Q: What does HSE06 give for interstitial H neighboring Y substituting for Hf (H_i–Y_Hf) in ordered Hf0.5Zr0.5O2 [Pc, #7] (polar orthorhombic phase, Hf and Zr in alternate (001) planes, charge +1, spin 1/2, about C1 symmetry, nucleus: Zr with 7 O at 2.09 to 2.27 Å, 2.11 Å from the atom with the most spin) (remark: the isotropic part lacks core polarization)?
A: The ⁹¹Zr anisotropic hyperfine coupling constant b (A∥ = a + 2b) is 0.38 MHz.

Q: What does DD-PBE0 on HSE06 geometries give for Y substituting for Zr neighboring Al substituting for Zr (Y_Zr–Al_Zr) in monoclinic ZrO2 (charge -1, spin 1/2, about C1 symmetry, nucleus: Zr with 7 O at 2.05 to 2.28 Å, 6.76 Å from the atom with the most spin) (remark: this charge is never the stable one; the isotropic part lacks core polarization)?
A: The ⁹¹Zr anisotropic hyperfine coupling constant b (A∥ = a + 2b) is -0.25 MHz.